Simulation summary

crystal	case	functional	remark	result
substitutional Ir on one Si site 6.1 Å below the Si-terminated CoSi₂(111) surface	-	RPBE on rescaled rev-vdW-DF2 geometries	the same calculation in rev-vdW-DF2 missed its lab check on pure metals; the thin clean slab is slightly more stable with its upper planes slid	reaction energy ΔE for host + Ir(s) → Ir-substituted host + Si(s) 0.28 eV
single Ge-for-Al substitution 2.1 Å under the mixed Al–Ru termination of RuAl(110)	-	RPBE on rescaled rev-vdW-DF2 geometries	the same calculation in rev-vdW-DF2 missed its lab check on pure metals	reaction energy ΔE for host + Ge(s) → Ge-substituted host + Al(s) 0.59 eV; ΔE_seg (this site minus the equivalent site at 4.2 Å depth) 0.04 eV
substitutional ruthenium on an tungsten site in a-Ni₅₅W₄₅	site-averaged	PBEsol on r2SCAN geometries	not checked against measurements; a learned potential made the glass; only 1 site gave a value	substitution energy relative to bulk Ru and bulk W 0.12 eV
one tin atom incorporated on the iridium sublattice of IrAl at 4.4 Å below the Al/Ir-terminated (110) face	-	r2SCAN+rVV10 on rescaled rev-vdW-DF2 geometries	the same calculation in rev-vdW-DF2 missed its lab check on pure metals	formation energy of substitutional Sn on the Ir site (relative to bulk solid α-Sn and Ir) 4.32 eV
Si-terminated TaSi₂(10-12) with one Ta atom 4.2 Å below the surface replaced by Br	Br shifts off the site during geometry optimization	RPBE on rescaled rev-vdW-DF2 geometries	the same calculation in rev-vdW-DF2 missed its lab check on pure metals; a host atom moved far off its site	E_f(Br_Ta) vs. HBr(g) − 0.5 H₂(g) and solid Ta 6.34 eV
Mg in place of one Si atom 0.3 Å below the Ni/Si-terminated NiSi(111) surface	axes b < a < c	RPBE on rescaled rev-vdW-DF2 geometries	the same calculation in rev-vdW-DF2 missed its lab check on pure metals	reaction energy ΔE for host + Mg(s) → Mg-substituted host + Si(s) -0.08 eV; ΔE_seg (this site minus the equivalent site at 4.9 Å depth) -0.68 eV
Br in place of one Si atom 0.6 Å below the Si-terminated hexagonal MoSi2(10-11) surface	Br shifts off the site during geometry optimization	RPBE on rescaled rev-vdW-DF2 geometries	the same calculation in rev-vdW-DF2 missed its lab check on pure metals	E_f(Br_Si) vs. HBr(g) − 0.5 H₂(g) and solid Si 0.06 eV; ΔE_seg (this site minus the equivalent site at 4.5 Å depth) -4.79 eV
Mo(110) with one top-layer Mo atom replaced by Mg	-	r2SCAN+rVV10 on rescaled rev-vdW-DF2 geometries	the same calculation in rev-vdW-DF2 missed its lab check on pure metals	reaction energy ΔE for host + Mg(s) → Mg-substituted host + Mo(s) -0.44 eV; ΔE_seg (this site minus the equivalent site at 4.4 Å depth) -1.25 eV
Pt substituting for one Ru atom at a depth of 4.2 Å in Ru(0001)	-	r2SCAN+rVV10 on rescaled rev-vdW-DF2 geometries	the same calculation in rev-vdW-DF2 missed its lab check on pure metals	reaction energy ΔE for host + Pt(s) → Pt-substituted host + Ru(s) -0.08 eV
zinc substituted for one ruthenium atom 4.2 Å beneath the CsCl-type RuSi(110) surface terminated by both ruthenium and silicon	-	rev-vdW-DF2	this method missed its lab check on pure metals	reaction energy ΔE for host + Zn(s) → Zn-substituted host + Ru(s) 2.76 eV
N in place of one Ti atom 2.2 Å below the Ti(0001) surface	N relaxes off the site	RPBE on rescaled rev-vdW-DF2 geometries	the same calculation in rev-vdW-DF2 missed its lab check on pure metals; magnetic, but relaxed without spin; metastable, as a structure with a displaced host atom lies over 1 eV lower	ΔE_sub (N from NH₃(g) − 3/2 H₂(g), Ti to Ti(s)) 0.00 eV; ΔE_seg (this site minus the equivalent site at 4.5 Å depth) 0.06 eV
one fluorine atom incorporated on the nickel sublattice of NiAl at 0.2 Å below the Al/Ni-terminated (110) face	F shifts off the site during geometry optimization	rev-vdW-DF2	this method missed its lab check on pure metals	formation energy of substitutional F on the Ni site, with μ_F from gas-phase HF − ½ H₂ and μ_Ni from ferromagnetic bulk Ni -0.55 eV; ΔE_seg (this site minus the equivalent site at 4.2 Å depth) -2.17 eV